Task: estimate the DFT (LDA) result for Na4SiGeO6 (space group Cm) (1 + 1 superlattice).
Answer: bulk modulus B 70 GPa

Task: estimate the DFT-r2SCAN result for AlOs4 (space group I4/m).
Answer: E_form 0.05 eV atom⁻¹

Task: estimate the DFT-HSE06 result for Ti6NbMoCu4 (space group Pmmm) (2 + 2 superlattice) (remark: doubtful: it includes the strain energy of another functional's geometry).
Answer: E_form -0.01 eV atom⁻¹

Task: estimate the DFT-r2SCAN result for C3MgZn (space group P2/c) (superlattice period 2 + 2).
Answer: mean nearest-neighbour (NN) distance of magnesium for a coordination number of 6 2.371 angstrom and mean nearest-neighbour (NN) distance of zinc for a coordination number of 6 2.307 angstrom

Q: What does WC give for Ag2BaGa (space group R-3m)?
A: The density of states within about 0.4 eV of the Fermi energy is 0.538 states/eV per atom.

Q: What does HSE06+D3(BJ) give for ordered SnS1.25Se0.5Te0.25 (space group P3m1) (remark: doubtful: it includes the strain energy of another functional's geometry)?
A: The E_form is -0.45 eV atom⁻¹.

Task: estimate the DFT (LDA) result for Ga4HfSc (space group Pmmm) (superlattice period 1 + 1) (remark: doubtful: it includes the strain energy of another functional's geometry).
Answer: E_form -0.50 eV atom⁻¹

Task: estimate the PET-MAD-S 1.6 (machine-learned potential) result for BeCa2H2MgSb2 (space group P3m1) (superlattice period 1 + 1).
Answer: elastic tensor component C44 30.00 GPa, VRH Poisson's ratio 0.252, longitudinal wave velocity of the polycrystalline aggregate 4.591 km s⁻¹, transverse elastic wave velocity in the polycrystal 2.644 km s⁻¹ and Debye temperature derived from elastic moduli 323.2 K

Task: estimate the DFT-PBEsol result for AsPTe2S4 (space group P1) (2 + 2 superlattice).
Answer: mass density 3.571 g/cm^3, average nearest-neighbor distance ⟨dNN⟩ 2.249 angstrom, cell length a 5.938 angstrom, b lattice parameter 8.614 angstrom, length of lattice vector c 9.574 angstrom and mean nearest-neighbour (NN) distance of arsenic for a coordination number of 3 2.290 angstrom

Task: estimate the TASK result for YbPdPtPb (space group P4/mmm) (3 + 3 superlattice).
Answer: density of states within about 0.4 eV of the Fermi energy 0.413 states/eV per atom

Q: What does vdW-DF2 give for CoIrZr4 (space group I422)?
A: The density of states within about 0.4 eV of the Fermi energy is 1.148 states/eV per atom.

Task: estimate the DFT-r2SCAN result for Ca6OSn2 (space group P-3m1).
Answer: average volume per atom 26.5 Å3/atom